According to r²SCAN+rVV10, a tetragonal P4mm PbZr0.5Ti0.5O3(001) ferroelectric capacitor with V(001) electrodes under short-circuit boundary conditions (17 cation planes thick, ending in (Zr,Ti)O2, ordered alloy, bcc V strained to fit the film, abrupt single-domain model, planes counted from the interface that the polarization points away from) (remark: not checked against measurements; the electrode is strained by up to 5.3%) has a local cation–anion polar displacement normal to the interface at cation plane 1 of 0.43 Å, a local cation–anion polar displacement normal to the interface at cation plane 2 of 0.47 Å, a local cation–anion polar displacement normal to the interface at cation plane 3 of 0.36 Å, a local cation–anion polar displacement normal to the interface at cation plane 4 of 0.49 Å, a local cation–anion polar displacement normal to the interface at cation plane 5 of 0.36 Å and a local cation–anion polar displacement normal to the interface at cation plane 6 of 0.48 Å.

According to r²SCAN+rVV10, a parallel-plate capacitor of wurtzite-type ZnO(0001) with both Ni(111) plates grounded (single-domain slab with 8 cation planes, fcc nickel strained to fit it, atomically abrupt interfaces, plane 1 at the tail end of the polarization vector) (remark: not checked against measurements) has a local cation–anion polar displacement normal to the interface at cation plane 1 of 0.64 Å, a local cation–anion polar displacement normal to the interface at cation plane 2 of 0.65 Å, a local cation–anion polar displacement normal to the interface at cation plane 3 of 0.64 Å, a local cation–anion polar displacement normal to the interface at cation plane 4 of 0.64 Å, a local cation–anion polar displacement normal to the interface at cation plane 5 of 0.64 Å and a local cation–anion polar displacement normal to the interface at cation plane 6 of 0.64 Å.

According to r²SCAN+rVV10, (0001)-oriented wurtzite Al0.67Sc0.33N between short-circuited rhodium-terminated RhAl(001) electrodes (8 cation planes thick, ordered alloy with zigzag chains of the rarer cation, CsCl-type RhAl strained to fit the film, abrupt single-domain model, polarized from bottom to top, with one N moved from the film's outermost layer into the electrode at the bottom interface, one per 83 Å², neutral cell, planes counted from the interface that the polarization points away from) (remark: not checked against measurements; the electrode is strained by up to 5.3%) has a local cation–anion polar displacement normal to the interface at cation plane 1 of 0.37 Å, a local cation–anion polar displacement normal to the interface at cation plane 2 of 0.47 Å, a local cation–anion polar displacement normal to the interface at cation plane 3 of 0.47 Å, a local cation–anion polar displacement normal to the interface at cation plane 4 of 0.47 Å, a local cation–anion polar displacement normal to the interface at cation plane 5 of 0.47 Å and a local cation–anion polar displacement normal to the interface at cation plane 6 of 0.47 Å.

At the r²SCAN+rVV10 level, a ferroelectric o-phase (Pca21) ZrO2 (111) layer between two grounded Ru (0001) contacts (6 cation planes thick, hcp Ru strained to fit the film, abrupt single-domain model, polarization counted from cubic fluorite, with 1/2 O added and 1/2 H added for each outermost cation at its top interface, polarized away from the top interface, planes counted from the interface that the polarization points away from) (remark: not checked against measurements) shows a local cation–anion polar displacement normal to the interface at cation plane 1 of 0.17 Å, a local cation–anion polar displacement normal to the interface at cation plane 2 of 0.16 Å, a local cation–anion polar displacement normal to the interface at cation plane 3 of 0.17 Å, a local cation–anion polar displacement normal to the interface at cation plane 4 of 0.17 Å, a local cation–anion polar displacement normal to the interface at cation plane 5 of 0.17 Å and a local cation–anion polar displacement normal to the interface at cation plane 6 of 0.21 Å.